{"formula": "β1-NiZn", "case": "neutral Ni vacancy, 32-atom cell, Ni-rich", "xc": "SevenNet-l3i5 (machine-learned potential)", "formation energy E_f [eV]": 0.8}
{"formula": "GaAlO3", "sg": "R-3, no. 148", "case": "neutral Ga-on-Al antisite, 40-atom cell, from the pure elements", "xc": "DFT (PBE)", "remark": "doubtful: it includes the strain energy of another functional's geometry", "formation energy E_f [eV]": 3.2}